Calculated properties

With transition-state theory on HSE06-D3(BJ)//r2SCAN+rVV10 with a CCSD(T) cluster correction, we obtain for the reaction O-SiCl3* + N2H4 → O-SiCl2(NHNH2)* + HCl (co-reactant's ligand exchange; following O-H* + SiCl4 → O-SiCl3* + HCl; the grafted Si is bonded to one O of the surface) on α-cristobalite SiO2(101) with a single-silanol density of 4.9 nm⁻² (slab area 1.63 nm² per cell) (remark: r2SCAN+rVV10 missed its lab check on barriers; a lower path may exist; the products lie above the transition state) a log10 of the first-order rate constant in s⁻¹ for barrier crossing from the adsorbed state at 400 °C of 6.5.

Calculations on the reaction SiH2Cl2 → SiH2Cl* + Cl* (dissociative adsorption) on bare α-Al2O3(0001) (slab area 1.37 nm² per cell) with transition-state theory on r2SCAN+rVV10 (remark: this method missed its lab check on barriers) yield a log10 of the first-order rate constant in s⁻¹ for barrier crossing from the adsorbed state at 100 °C of 9.3, a log10 of the first-order rate constant in s⁻¹ for barrier crossing from the adsorbed state at 200 °C of 9.9, a log10 of the first-order rate constant in s⁻¹ for barrier crossing from the adsorbed state at 300 °C of 10.3 and a log10 of the first-order rate constant in s⁻¹ for barrier crossing from the adsorbed state at 400 °C of 10.6.